Calculated properties

[PBEsol] Ti3Zn2Si [P4/mmm, #123], at the lattice parameters of Ti3Zn2Ga: ρλ product along [001] = 31.59 10⁻¹⁶ Ω m²
[LDA] RuRhPt2 [P4/mmm, #123] (remark: without LO-TO splitting): highest optical phonon frequency at Γ = 219 1/cm
[PET-MAD-S 1.6 (machine-learned potential)] Cd3HgZn3S7 [R3m, #160] (remark: without LO-TO splitting): highest optical phonon frequency at Γ = 341 1/cm
[MS-PBEl] Re5Ga [Cmmm, #65], ε_biax = +3% in the (100) plane: density of electronic states g(E) within roughly 0.2 eV on either side of the Fermi level = 1.018 states/eV per atom
[PBEsol] TiNbSi4 [P-1, #2]: polycrystalline P-wave velocity = 7.666 km/s, speed of sound (shear waves, polycrystal) = 4.522 km/s, Θ_D (elastic) = 614.2 K
[r2SCAN] TiAgZn2 [Fm-3m, #225], at the lattice parameters of ZrAgZn2: lowest optical phonon frequency at Γ (imaginary shown as negative) = 115.6 1/cm
[PBEsol] SrHSBr [P63mc, #186] (remark: doubtful: it relaxed to a cell whose proportions differ from the given one's by over 8%): volume = 27 Å³/atom
[PBEsol] CuNbO3 [C2/m, #12], ε_biax = +1.5% in the (100) plane (remark: without LO-TO splitting): highest optical phonon frequency at Γ = 880 1/cm
[PBEsol] Ag4Zn2Si2Se5S3 [P1, #1]: mass density = 5.191 g/cm³, average nearest-neighbor distance ⟨d_NN⟩ = 2.297 angstrom, a-axis length = 6.537 angstrom, unit-cell parameter b = 6.744 angstrom, c-axis lattice parameter = 8.049 angstrom, average distance d_avg from S to the 4 nearest atoms = 2.362 angstrom
[SevenNet-0 (machine-learned potential)] CuAu2Zn3 [P4/mmm] (remark: without LO-TO splitting): highest optical phonon frequency at Γ = 155 1/cm
[r2SCAN+SOC] Ta2NbMoP4 [P3m1, #156]: density of electronic states g(E) within roughly 0.2 eV on either side of the Fermi level = 0.302 states/eV per atom
[r2SCAN] Al2PAs [R-3m], on the lattice of Ga2PAs: theoretical bandgap energy = 0.5 eV